Calculated properties

We ran vdW-DF-cx on the (100) surface of NaAg4Cl5 (I4/mmm) (7.7 Å film) (remark: doubtful: it includes the strain energy of another functional's geometry) and found that its surface energy per unit area is 0.5 J/m².
When BeZn₄S₅(100) surface (I-4m2) (7.4 Å thin film) is calculated with PBEsol+U (remark: doubtful: it includes the strain energy of another functional's geometry), the surface energy per unit area is 0.6 J/m².
We ran MS0 on LaRhIn(10-10) surface (P-62m) (19.6 Å thin film) (remark: doubtful: it includes the strain energy of another functional's geometry) and found that its surface energy per unit area is 1.1 J/m².
We ran r2SCAN on the (11-20) surface of KHBr2 (P63/mmc) (5.1 Å film) and found that its surface energy per unit area is 0.1 J/m².
We ran HSE06 on SrAu₂Cu(10-10) surface (R-3m) (7.7 Å thin film) (remark: doubtful: it includes the strain energy of another functional's geometry) and found that its surface energy per unit area is 0.8 J/m².
We ran OFR2 on the (11-20) surface of Pt3Pd2Zn4 (P-3m1) (4.3 Å film) (remark: doubtful: it includes the strain energy of another functional's geometry) and found that its surface energy per unit area is 1.5 J/m².
When IrCoCuAl(110) surface (F-43m) (8.2 Å thin film) is calculated with PBEsol, the surface energy per unit area is 2.2 J/m².
When AgCu(001) surface (Cmmm) (6.9 Å thin film) is calculated with LDA (remark: doubtful: it includes the strain energy of another functional's geometry), the surface energy per unit area is 1.9 J/m².
When the (100) surface of Cu2InAlTe4 (I-42m) (9.1 Å film) is calculated with HSE06, the surface energy per unit area is 0.5 J/m².
We ran r2SCAN+rVV10 on Ba₂CoB₂O₆(010) surface (C2/m) (7.9 Å thin film) (remark: not the ground state; doubtful: it includes the strain energy of another functional's geometry) and found that its surface energy per unit area is 1.1 J/m².
When BaPt₄Si₄(100) surface (I4/m) (8.4 Å thin film) is calculated with PBEsol, the surface energy per unit area is 1.4 J/m².
When Pt₂CuZn(11-20) surface (R-3m) (6.9 Å thin film) is calculated with HSE06 (remark: doubtful: it includes the strain energy of another functional's geometry), the surface energy per unit area is 1.7 J/m².
When V₃AgS₆(11-20) surface (R-3) (5.5 Å thin film) is calculated with r2SCAN (remark: doubtful: the reference from which the result counts may be unsound), the surface energy per unit area is 0.3 J/m².
When Al₂B₃P₄As(11-20) surface (R3m) (3.5 Å thin film) is calculated with r2SCAN, the surface energy per unit area is 0.6 J/m².
We ran MACE-MPA-0 (machine-learned potential) on YScIr(001) surface (Pnma) (4.3 Å thin film) and found that its surface energy per unit area is 0.8 J/m².
When MgPb₄S₄Se(010) surface (C2/m) (8.2 Å thin film) is calculated with HSE06, the surface energy per unit area is 0.2 J/m².
We ran PBEsol+D3(BJ) on Cd₃ZnS₃Te(11-20) surface (R3m) (8.3 Å thin film) (remark: doubtful: it includes the strain energy of another functional's geometry) and found that its surface energy per unit area is 0.8 J/m².
When VIrCoAl(110) surface (F-43m) (8.3 Å thin film) is calculated with PBEsol, the surface energy per unit area is 2.3 J/m².
We ran rVV10 on Li₂Ba₂ZrS₅(010) surface (C2/m) (6.0 Å thin film) (remark: doubtful: it includes the strain energy of another functional's geometry) and found that its surface energy per unit area is 0.9 J/m².
When AuAl(0001) surface (P6₃/mcm) (4.8 Å thin film) is calculated with HSE06 (remark: doubtful: it includes the strain energy of another functional's geometry), the surface energy per unit area is 1.0 J/m².
When the (010) surface of BaWN3 (C2/m) (7.7 Å film) is calculated with r2SCAN, the surface energy per unit area is 0.7 J/m².
When the (110) surface of MnP-type ZrTe (Pnma) (6.7 Å film) is calculated with PBEsol (remark: doubtful: the cells may differ in a second way, such as a distortion that only some of them made, so their differences needn't come from the stated change), the surface energy per unit area is 1.2 J/m².
We ran r2SCAN+rVV10 on CoPdNi(100) surface (C2/m) (15.9 Å thin film) and found that its surface energy per unit area is 2.3 J/m².
We ran PBEsol on BaCu₂Al(10-10) surface (P6₃/mmc) (7.4 Å thin film) and found that its surface energy per unit area is 1.1 J/m².
We ran HSE06 on Sc₃BiTe₂(001) surface (Immm) (18.6 Å thin film) (remark: doubtful: it includes the strain energy of another functional's geometry) and found that its surface energy per unit area is 0.7 J/m².
We ran PBEsol on the (100) surface of ZrWCoSi2 (I-4m2) (3.7 Å film) and found that its surface energy per unit area is 2.2 J/m².
When ordered Hg₀.₅Zn₀.₅S(010) surface (Pna2₁) (7.9 Å thin film) is calculated with HISS (remark: doubtful: it includes the strain energy of another functional's geometry), the surface energy per unit area is 0.3 J/m².
We ran HSE06 on the (11-20) surface of AuAg4In (P3m1) (7.4 Å film) (remark: doubtful: it includes the strain energy of another functional's geometry) and found that its surface energy per unit area is 0.7 J/m².
When the (11-20) surface of MgCdZn2Te4 (R3m) (4.4 Å film) is calculated with r2SCAN, the surface energy per unit area is 0.3 J/m².
We ran r2SCAN on AgCo₂NiF₈(010) surface (Cmmm) (10.2 Å thin film) (remark: not the ground state) and found that its surface energy per unit area is 0.4 J/m².
When beta-LaS₂(100) surface (8.0 Å thin film) is calculated with HSE06, the surface energy per unit area is 0.5 J/m².
We ran PBEsol+SOC on ZrMoO₄(110) surface (I4₁/amd) (3.5 Å thin film) (remark: doubtful: it includes the strain energy of another functional's geometry) and found that its surface energy per unit area is 1.1 J/m².